First-principles data

| crystal | case | method | remark | result |
|---|---|---|---|---|
| 4H-SiC | C–C defect pair (C_i–C_i), 4H, q = 0, C site (4 × Si at 1.88–1.90 Å) | r²SCAN | such values missed their lab check | initial-state C 1s core-level binding-energy shift relative to the perfect crystal (single atom 0.7 Å from the defect center, lower value of the 2 inequivalent sites at that distance) -0.20 eV; C 1s BE shift vs. defect-free bulk in the initial-state approximation (single atom 0.7 Å from the defect centre, higher-valued of 2 environments at this distance) 0.28 eV; initial-state shift in C 1s core-electron binding energy (ΔCEBE) from its perfect-crystal value, for a single atom 1.8 Å from the defect center -0.56 eV; initial-state shift in C 1s core-electron binding energy (ΔCEBE) from its perfect-crystal value, for a single atom 2.0 Å from the defect center -0.20 eV; initial-state C 1s core-level binding-energy shift relative to the perfect crystal, averaged over 2 atoms 2.7 Å from the defect center -0.16 eV; initial-state C 1s core-level binding-energy shift relative to the perfect crystal, averaged over 2 atoms 3.0 Å from the defect center -0.27 eV |
| diamond (C) | Sn–vacancy defect pair (SnC–VC), net charge -2 e | r²SCAN | such values missed their lab check | initial-state C 1s core-level binding-energy shift relative to the perfect crystal, averaged over 6 atoms 2.1 Å from the defect center -3.61 eV; initial-state C 1s core-level binding-energy shift relative to the perfect crystal, averaged over 10 atoms 2.7 Å from the defect center -1.63 eV |